Simulation summary

HSE06 with r²SCAN's spin-orbit shift predicts that MgPSe3/gallium(II) sulfide bilayer has a calculated band gap of GaS of 3.30 eV and a calculated band gap of MgPSe3 of 3.04 eV.
HSE06 with r²SCAN's spin-orbit shift gives CdPSe3/bismuth oxybromide bilayer a calculated band gap of BiOBr of 3.08 eV and a calculated band gap of CdPSe3 of 2.37 eV.
HSE06 with r²SCAN's spin-orbit shift predicts that indium monoselenide/hafnium triselenide bilayer has a calculated band gap of HfSe3 of 1.05 eV and a calculated band gap of InSe of 2.39 eV.
HSE06 with r²SCAN's spin-orbit shift gives SnS on WSe2 a calculated band gap of WSe2 of 1.72 eV and a calculated band gap of SnS of 2.13 eV.
HSE06 with r²SCAN's spin-orbit shift predicts that LaOCl on WS2 has a calculated band gap of WS2 of 2.04 eV and a calculated band gap of LaOCl of 5.90 eV.
HSE06 with r²SCAN's spin-orbit shift predicts that PtTeSe/indium monoselenide bilayer has a calculated band gap of InSe of 2.39 eV and a calculated band gap of PtTeSe of 1.13 eV.
HSE06 with r²SCAN's spin-orbit shift gives titanium nitride bromide/Mo0.75W0.25S2 bilayer a calculated band gap of Mo0.75W0.25S2 of 2.06 eV and a calculated band gap of TiNBr of 1.60 eV.
HSE06 with r²SCAN's spin-orbit shift predicts that tin diselenide/BiITe bilayer has a calculated band gap of BiITe of 1.17 eV and a calculated band gap of SnSe2 of 1.45 eV.
HSE06 with r²SCAN's spin-orbit shift predicts that WSTe/WSSe bilayer has a calculated band gap of WSSe of 1.90 eV and a calculated band gap of WSTe of 1.65 eV.
HSE06 with r²SCAN's spin-orbit shift gives aluminum oxychloride/PtSSe bilayer a calculated band gap of PtSSe of 2.11 eV and a calculated band gap of AlOCl of 7.51 eV.
HSE06 with r²SCAN's spin-orbit shift gives Mo0.5W0.5Te2/zirconium nitride chloride bilayer a calculated band gap of ZrNCl of 2.88 eV and a calculated band gap of Mo0.5W0.5Te2 of 1.29 eV.
HSE06 with r²SCAN's spin-orbit shift gives zirconium nitride iodide/In2Se3-up bilayer (remark: unreliable, as it has next to no gap) a calculated band gap of In2Se3-up of 1.50 eV and a calculated band gap of ZrNI of 1.17 eV.
HSE06 with r²SCAN's spin-orbit shift gives PtSTe/molybdenum ditelluride bilayer a calculated band gap of MoTe2 of 1.37 eV and a calculated band gap of PtSTe of 1.23 eV.
HSE06 with r²SCAN's spin-orbit shift predicts that magnesium iodide/gallium germanium telluride bilayer has a calculated band gap of GaGeTe of 1.58 eV and a calculated band gap of MgI2 of 4.25 eV.
HSE06 with r²SCAN's spin-orbit shift predicts that WSTe/MoSTe bilayer has a calculated band gap of MoSTe of 1.49 eV and a calculated band gap of WSTe of 1.65 eV.
HSE06 with r²SCAN's spin-orbit shift gives WTeS/In2Se3-tet bilayer a calculated band gap of In2Se3-tet of 1.50 eV and a calculated band gap of WTeS of 1.65 eV.